Computed values

HfZr₃O₈ (space group C222, orthorhombic), neutral oxygen-site vacancy (V_O) (site 3 of 3), 36-atom simulation cell | HSE06 | average outward breathing displacement of the defect's nearest neighbours: -0.003 Å | largest host-atom relaxation distance: 0.054 Å
Ga₆P₂As₃Sb (space group Pmm2, orthorhombic), neutral arsenic-site vacancy (V_As) (site 2 of 2), 24-atom simulation cell | r²SCAN | average outward breathing displacement of the defect's nearest neighbours: -0.244 Å | largest host-atom relaxation distance: 0.962 Å
Y₂O₂BrI (space group P4mm, tetragonal), neutral bromine-site vacancy (V_Br), 48-atom simulation cell | r2SCAN+D3(BJ) | average outward breathing displacement of the defect's nearest neighbours: -0.001 Å | largest host-atom relaxation distance: 0.036 Å
Sr2Pt4Ga3Bi (space group C222), neutral Ga vacancy (4-fold site), 30-atom cell | r²SCAN | average outward breathing displacement of the defect's nearest neighbours: 0.269 Å | largest host-atom relaxation distance: 0.281 Å
IrPtGe (space group F-43m), neutral Ge-on-Pt antisite, 24-atom cell | r²SCAN | average outward breathing displacement of the defect's nearest neighbours: 0.087 Å | largest host-atom relaxation distance: 0.087 Å
SrCrNiP₂ (space group I4̄m2, tetragonal), neutral strontium-site vacancy (V_Sr), 25-atom simulation cell | PBEsol | average outward breathing displacement of the defect's nearest neighbours: -0.021 Å | largest host-atom relaxation distance: 0.131 Å
MgYSn2 (space group I-42m), neutral Mg-on-Y antisite (12-fold site), 32-atom cell | r²SCAN | average outward breathing displacement of the defect's nearest neighbours: -0.032 Å | largest host-atom relaxation distance: 0.064 Å
In₂Ga₂SeTe₃ (space group P3m1, trigonal), neutral selenium-site vacancy (V_Se), 32-atom simulation cell | rVV10 | average outward breathing displacement of the defect's nearest neighbours: 0.407 Å | largest host-atom relaxation distance: 0.863 Å